DFT results

- monoclinic KRb2Ag3O6 (No. 12), ordered, space group C2/m, 33% unlike pairs: DFT-r2SCAN E − E(P2/m ordering) 0.576 meV/atom